* NbIn2 [P4/mmm]: r2SCAN volume 21.6 Å³ per atom
* Zr6C2ON3 [C2/m]: r2SCAN electrons per atom (filled shells, N 2p) 4.1, band centre from the Fermi level (filled shells, N 2p) -5.14 eV